Computed values

## W2MoGe3Si3 in Cm
optB88-vdW results
N(E) within ~0.4 eV of E_F: 0.189 states/eV per atom